Calculated properties

We ran r2SCAN+rVV10 with HSE06 band edges on La-site Ca in LaPS4 (I41/acd) (8a (0, 0.25, 0.38)) and found that its unpaired electrons (charge +1) is 0.00, its unpaired electrons (charge 0) is 1 and its unpaired electrons (charge -1) is 0.00.
When the Se self-interstitial in HgBeSe2 (Pna21) is calculated with r2SCAN with HSE06 band edges, the unpaired electrons (charge +2) is 0.00, the unpaired electrons (charge +1) is 1 and the unpaired electrons (charge 0) is 0.00.
When a vacant Ga site in GaAlTe3 (Cc) is calculated with r2SCAN+rVV10 with HSE06 band edges, the unpaired electrons (charge +1) is 0.00, the unpaired electrons (charge 0) is 1, the unpaired electrons (charge -1) is 0.00, the unpaired electrons (charge -2) is 1 and the unpaired electrons (charge -3) is 0.00.
We ran r2SCAN+rVV10 with HSE06 band edges on P-site O in SrCa2P2 (P-3m1) and found that its unpaired electrons (charge +1) is 0.00 and its unpaired electrons (charge 0) is 1.
We ran r2SCAN+rVV10 with HSE06 band edges on O-site N in V2O5 (C2/m) (4i site at (0.32, 0, 1.0)) and found that its unpaired electrons (charge +3) is 0.00 and its unpaired electrons (charge +2) is 1.
We ran r2SCAN with HSE06 band edges on O-site S in YP5O14 (C2/c) (8f (0.08, 0.07, 0.09)) (remark: further charges may be stable) and found that its unpaired electrons (charge +2) is 0.00, its unpaired electrons (charge +1) is 1 and its unpaired electrons (charge 0) is 0.00.
We ran r2SCAN with HSE06 band edges on Zr on Sc's site in BaAgScS3 (Pnma) (remark: further charges may be stable) and found that its unpaired electrons (charge +1) is 0.00 and its unpaired electrons (charge 0) is 1.
We ran r2SCAN with HSE06 band edges on a vacant O site in Ba2Zr7O16 (R-3) (18f (0.01, 0.29, 0.14)) (remark: further charges may be stable) and found that its unpaired electrons (charge +2) is 0.00, its unpaired electrons (charge +1) is 1 and its unpaired electrons (charge 0) is 0.00.
When a H interstitial defect in MgGeTeO6 (P-31c) is calculated with r2SCAN with HSE06 band edges (remark: further charges may be stable), the unpaired electrons (charge +1) is 0.00 and the unpaired electrons (charge 0) is 1.
We ran r2SCAN+rVV10 with HSE06 band edges on Cd vacancy in CdS (P63mc) (site 2b at 1/3 2/3 0.83) (remark: further charges may be stable) and found that its unpaired electrons (charge +2) is 0.00, its unpaired electrons (charge -1) is 1 and its unpaired electrons (charge -2) is 0.00.
We ran r2SCAN+rVV10 with HSE06 band edges on Ba-site vanadium in ordered BaSe0.25S0.75 (Cmmm) (Wyckoff 4j, x = 0, y = 0.25, z = 0.5) and found that its unpaired electrons (charge +3) is 0.00, its unpaired electrons (charge +2) is 1, its unpaired electrons (charge +1) is 2 and its unpaired electrons (charge 0) is 3.
We ran r2SCAN with HSE06 band edges on interstitial H in sulvanite-type Cu3TaS4 (P-43m) and found that its unpaired electrons (charge +1) is 0.00, its unpaired electrons (charge 0) is 1 and its unpaired electrons (charge -1) is 0.00.
When S-site N in kesterite Cu2ZnGeS4 (I-4) is calculated with r2SCAN with HSE06 band edges, the unpaired electrons (charge 0) is 1 and the unpaired electrons (charge -1) is 0.00.
We ran r2SCAN with HSE06 band edges on Be on Ge's site in BeGeP2 (I-42d) (remark: further charges may be stable) and found that its unpaired electrons (charge -1) is 1 and its unpaired electrons (charge -2) is 0.00.
We ran r2SCAN+rVV10 with HSE06 band edges on F on O's site in Au(SeO3)Cl (P-1) (site 2i at 0.34 0.65 0.05) (remark: further charges may be stable) and found that its unpaired electrons (charge +1) is 0.00 and its unpaired electrons (charge 0) is 1.
We ran r2SCAN with HSE06 band edges on O-site N in MgSiO3 ilmenite and found that its unpaired electrons (charge +3) is 0.00, its unpaired electrons (charge +2) is 1, its unpaired electrons (charge 0) is 1 and its unpaired electrons (charge -1) is 0.00.